Calculated properties

We ran rev-vdW-DF2 on one magnesium atom on free-standing monolayer 1H-TaS2 with oxygen in place of one sulfur of the upper face (where it lands from below) (remark: the same calculation in r2SCAN+rVV10 missed its lab check) and found that its height above the mid-plane of the sheet is -2.83 Å. We ran transition-state theory on r²SCAN+rVV10 on the reaction Si-C + CH3OH → Si-OCH3 + H-C of one molecule with one Si-C bond in hydrogenated amorphous silicon carbonitride (a-SiCN:H, 39 at.% H, Si36N22C28H54 cell) (at one 1.89 Å bond picked as typical, with the attacked Si bonded to 3 N and 1 C, and the leaving C to 2 H and 2 Si at angles of 107°, 110° and 115° to the bond) (remark: not checked against measurements; the glass is a bond-switching model; no tunnelling or back reaction) and found that its base-10 logarithm of the ZPE-inclusive rate prefactor in s⁻¹ at 900 °C is 11.7. We ran r²SCAN-D4//ωB97X-D3(BJ) on dissociative ionization of gaseous ZnS by electron impact to form Zn⁺ + S + 2 e⁻ (remark: not checked against measurements) and found that its thermodynamic threshold energy at 0 K is 10.96 eV. When a single gas-phase pair of neutral Fe and Au atoms (lowest electronic state found, positive if the Au end is positive) is calculated with scalar-relativistic r²SCAN, the permanent dipole moment (PDM) at R = 1.4 Å is 0.43 D, the permanent dipole moment (PDM) at R = 1.5 Å is 0.30 D, the permanent dipole moment (PDM) at R = 1.6 Å is 0.19 D, the permanent dipole moment (PDM) at R = 1.8 Å is -0.15 D, the permanent dipole moment (PDM) at R = 2 Å is -0.58 D and the permanent dipole moment (PDM) at R = 2.2 Å is -1.09 D.